DFT results

HISS+SOC gives a (100)-oriented La2ScGe2 surface (P4/mbm, No. 127) (14.9 Å film) (remark: doubtful: the smearing may have much effect on the result) an E_vac − E_F of 2.4 eV.